Computed values

According to transition-state theory on rev-vdW-DF2//r2SCAN+rVV10, the reaction O-[C5H13O2Si]* + HfI4 → O-HfI3* + [C5H13O2Si]I at a full inhibitor layer of trimethoxy(propyl)silane (bound by Si(nPr)(OMe)3 + H* → SiC5H13O2* + CH4O; 2.8 per nm²), less one molecule per cell, on amorphous SiO₂ surface with an OH density of 4.1 nm⁻² (1.45 nm² cell, gas at 10 Pa) (remark: not checked against measurements; one patch of a glass that a learned potential made; the slab has a lower form; with estimated vibrations) has a log10[k(250 °C)/s⁻¹] for the adsorbed precursor state reacting of -7.3.
At the optB88-vdW//rev-vdW-DF2 level, MoOBr₃ on (110)-oriented tetragonal MoSi₂ with a mixed Mo/Si terminating layer (remark: the same calculation in rev-vdW-DF2 missed its lab check on binding energies) shows a harmonic Gibbs free energy of adsorption at 10 Pa and 200 °C of -3.33 eV, a harmonic Gibbs free energy of adsorption at 10 Pa and 300 °C of -3.02 eV and a harmonic Gibbs free energy of adsorption at 10 Pa and 400 °C of -2.71 eV.
According to r2SCAN ΔSCF on HSE06 geometries, a Si atom (bonded to 2 O at 1.62 Å and 2 N at 1.73 to 1.78 Å; 4.2 Å into the amorphous Si2N2O from the interface) in a stack of Si2N2O on Si(001) (remark: atoms' shifts narrowly missed their lab check; one small model of the interface; the frozen core made Si's shifts 12% too large in test molecules; includes this model's interface dipole) has a Si 2p core-level shift with respect to the mean binding energy in the silicon interior of 3.34 eV.
According to PBE0-D3(BJ)//ωB97X-D3(BJ), the gas-phase dipolar dissociation e⁻ + (SiF₃)₂O → SiF₃O⁻ + SiF₃⁺ + e⁻ (parent molecule: hexafluorodisiloxane) (remark: not checked against measurements) has a thermochemical threshold E_th(0 K) of 11.12 eV.
According to rev-vdW-DF2, N atom transfer from adsorbed HCN to the Al-terminated θ-CuAl₂(001) surface, leaving CH* (remark: not checked against measurements; the surface itself rearranges) has a reaction energy with each species adsorbed separately of -1.43 eV.
According to LDA, polar orthorhombic (Pca21) HfO2 ((101) film at -2% biaxial strain) (remark: not checked against measurements) has a lattice constant a of 5.182 angstrom, a b lattice parameter of 4.878 angstrom and a cell length c of 4.989 angstrom.
According to scalar-relativistic r2SCAN, a free pair of neutral oxygen and lutetium atoms (lowest electronic state found) has a highest occupied one-electron energy level at an internuclear separation of 0.2 Å of -5.60 eV, a highest occupied one-electron energy level at an internuclear separation of 0.25 Å of -5.51 eV, a highest occupied one-electron energy level at an internuclear separation of 0.3 Å of -4.45 eV, a highest occupied one-electron energy level at an internuclear separation of 0.35 Å of -3.05 eV, a highest occupied one-electron energy level at an internuclear separation of 0.4 Å of -3.66 eV and a highest occupied one-electron energy level at an internuclear separation of 0.45 Å of -4.06 eV.
At the transition-state theory on r2SCAN+rVV10 level, the reaction Ru(tmm)(CO)3 → Ru(tmm)(CO)2* + CO* (Ru(tmm)(CO)3 = tricarbonyl(trimethylenemethane)ruthenium) at a full inhibitor layer of butanal (bound by butanal → C4H7O* + ½ H2; 4.0 per nm²) on bare tungsten(110) (1.48 nm² cell, gas at 10 Pa) (remark: not checked against measurements; the inhibitors move aside, over an unknown barrier; the product can fall back, so it assumes a further step that takes 1 s; with estimated vibrations) shows a log10(net TOF / s⁻¹) at 150 °C, without competing reactions of -11.6, a log10(net TOF / s⁻¹) at 250 °C, without competing reactions of -12.6 and a log10(net TOF / s⁻¹) at 350 °C, without competing reactions of -13.3.